Calculated properties

With rSCAN, we obtain for a nanosheet of cuprous bromide (fixed CuI cell) an E_vac − E_VBM of 5.38 eV.

With DFT-r2SCAN, we obtain for a nanosheet of GeTaVS6 (fixed SnTaVS6 cell) an E_vac − E_VBM of 5.79 eV.

With DFT-r2SCAN, we obtain for a nanosheet of MoSTe (uniaxial strain of +2% parallel to the shortest primitive vector) (remark: doubtful) an E_vac − E_VBM of 5.98 eV.

With DFT (LDA), we obtain for a sheet of WSeTe (+2.4% biaxial strain in its plane) an E_vac − E_VBM of 5.24 eV.

Calculations on a sheet of GeBiSbTe4 with rev-vdW-DF2 (remark: doubtful) yield an E_vac − E_VBM of 4.76 eV.

With DFT-PBE, we obtain for a nanosheet of BiSbSe3 (isotropic in-plane strain of +2%) an E_vac − E_VBM of 5.69 eV.

With DFT-r2SCAN, we obtain for a sheet of GeBiSbSe4 (remark: doubtful) an E_vac − E_VBM of 5.85 eV.

With DFT-PBEsol, we obtain for a nanosheet of Al2BN3 (isotropic in-plane strain of -2%) an E_vac − E_VBM of 5.39 eV.

Calculations on a nanosheet of platinum(IV) sulfide with HSEsol yield an E_vac − E_VBM of 7.03 eV.

Calculations on a nanosheet of AuHO2 (uniaxial strain of +1.5% parallel to the shortest primitive vector) with DFT (LDA) (remark: doubtful) yield an E_vac − E_VBM of 6.19 eV.

With DFT-r2SCAN, we obtain for a sheet of PbCl2 an E_vac − E_VBM of 7.57 eV.

Calculations on a sheet of GaTe (-0.75% biaxial strain in its plane) with rev-vdW-DF2 yield an E_vac − E_VBM of 5.40 eV.

Calculations on a nanosheet of manganese dichloride (fixed MgCl2 cell) with DFT-PBE yield an E_vac − E_VBM of 6.32 eV.

With DFT (LDA), we obtain for a nanosheet of Ga3Te2Se (isotropic in-plane strain of +3%) (remark: doubtful) an E_vac − E_VBM of 5.42 eV.

Calculations on a nanosheet of Bi2SeTe2 (uniaxially strained in-plane by -2%, normal to a shortest lattice vector) with DFT-PBE (remark: doubtful) yield an E_vac − E_VBM of 5.86 eV.

With PBE+D3, we obtain for a nanosheet of SrPbPBr (remark: doubtful) an E_vac − E_VBM of 6.09 eV.

With HSEsol, we obtain for a sheet of Sb2Te3 (-1.5% biaxial strain in its plane) an E_vac − E_VBM of 5.17 eV.

With HSE06@PBE, we obtain for a nanosheet of In8Te2Se5S an E_vac − E_VBM of 6.21 eV.

With RPBE, we obtain for a nanosheet of ScInS3 (fixed ScInSe3 cell) (remark: doubtful) an E_vac − E_VBM of 5.56 eV.

Calculations on a nanosheet of ZrTiS2Se2 (uniaxial strain of +1% parallel to the shortest primitive vector) with DFT-PBE yield an E_vac − E_VBM of 5.53 eV.

With HSE06@PBE, we obtain for a nanosheet of SnSSe (isotropic in-plane strain of +2%) an E_vac − E_VBM of 6.76 eV.

With DFT-r2SCAN, we obtain for a nanosheet of PbSnCl4 (uniaxially strained by +4% along a shortest lattice vector, transverse dimensions unchanged) an E_vac − E_VBM of 6.99 eV.

Calculations on a sheet of ZrS2 (+1.2% uniaxial strain in its plane, at right angles to a shortest lattice vector) with DFT (LDA) yield an E_vac − E_VBM of 6.38 eV.

Calculations on a nanosheet of MgCdCl4 (uniaxially strained in-plane by -1%, normal to a shortest lattice vector) with DFT-PBEsol yield an E_vac − E_VBM of 7.90 eV.

Calculations on a nanosheet of GeSb2S4 with HSEsol (remark: doubtful) yield an E_vac − E_VBM of 6.38 eV.

Calculations on a nanosheet of cobalt diiodide (fixed FeI2 cell) with DFT-r2SCAN (remark: doubtful) yield an E_vac − E_VBM of 5.96 eV.

Calculations on a nanosheet of Mo2SSe3 with DFT-r2SCAN (remark: doubtful) yield an E_vac − E_VBM of 5.85 eV.

Calculations on a nanosheet of BiPSeTe2 with DFT-r2SCAN (remark: doubtful) yield an E_vac − E_VBM of 5.23 eV.

Calculations on a nanosheet of MoSeTe with TPSS (remark: doubtful) yield an E_vac − E_VBM of 5.55 eV.

Calculations on a sheet of SnSe (+2% biaxial strain in its plane) with DFT-PBE yield an E_vac − E_VBM of 4.66 eV.

With PW91+SOC, we obtain for a sheet of InTe an E_vac − E_VBM of 4.90 eV.

Calculations on a sheet of Hf3ZrSe4Te4 (+1.5% biaxial strain in its plane) with DFT-PBE yield an E_vac − E_VBM of 4.79 eV.